Formula & Symmetry & Method & Formation energy per atom [eV/atom] \\
\hline
Mg$_2$CdZn$_3$O$_6$ & P3m1, #156 & PBEsol+D3 & -1.95 \\